Computed values

According to RPBE//rev-vdW-DF2, CH₂CHCHCH₂* dissociation to CH₂CHCCH₂* + H* on O/Rh(211) with 5.6 O atoms/nm² (supercell area of 1.07 nm²) (remark: the layer rearranges into a higher form than its reference, and a lower one may exist; the search may have missed a lower arrangement of the layer) has an energy barrier for the surface reaction from the adsorbed initial state of 1.40 eV, a reverse activation energy relative to the separately adsorbed products of 0.45 eV and an ETS(covered) − ETS(clean), both relative to the gas phase of 1.02 eV.

According to RPBE//rev-vdW-DF2, the surface reaction CHCHCCH(O)CH₂CH₂CC_ads → CCHCCH(O)CH₂CH₂CC_ads + H_ads on single-crystal Ir(100) has an energy barrier for the surface reaction from the adsorbed initial state of 1.03 eV.

According to r2SCAN+rVV10//rev-vdW-DF2, the reaction HI* → H* + I* on Ru(0001) precovered with 1.9 (EtCp) per nm² (supercell area of 1.59 nm²) (remark: the same calculation in rev-vdW-DF2 missed its lab check on clean surfaces' barriers) has an energy barrier for the surface reaction from the adsorbed initial state of 0.13 eV and a reverse activation energy relative to the separately adsorbed products of 2.74 eV.

According to rev-vdW-DF2, the loss of one O atom from adsorbed HCHO to the Mo(110) surface, leaving CH₂* and O*, at a PF₃ precoverage of 3.6 per nm² (supercell area of 1.12 nm²) (remark: this method missed its lab check on clean surfaces' barriers) has an energy barrier for the surface reaction from the adsorbed initial state of 0.46 eV, a reverse activation energy relative to the separately adsorbed products of 2.01 eV and an ETS(covered) − ETS(clean), both relative to the gas phase of -0.02 eV.